Simulation summary

Crystal & Symmetry & Case & Method & Result \\
\hline
TiBiS2 & P-6m2 & +3.6% shear strain between [11-20] and [0001] & HSE & mean density of states in a window of roughly ±0.2 eV centred on EF 0.150 states/eV per atom; spin polarization ratio near the Fermi energy 10.04 %; largest atomic spin magnetic moment 0.700 μ_B; E(ε) − E(0) 0.753 meV per atom; shear stress σs 0.317 GPa \\
In2GaN2As & P3m1 & - & r²SCAN & mean density of states in a window of roughly ±0.2 eV centred on EF 0.082 states/eV per atom \\